* Pd(100) [Fm-3m] grown on LaAlO3(110) [Pm-3m], coincidence cell 3: r²SCAN+rVV10 shortest interatomic distance across the interface 2.02 angstrom, dipole-induced potential shift at the interface 0.661 eV
* W(100) [Pm-3n] grown on Lu2Ti2O7(100) [Fd-3m]: r²SCAN+rVV10 shortest interatomic distance across the interface 1.89 angstrom, dipole-induced potential shift at the interface 0.0687 eV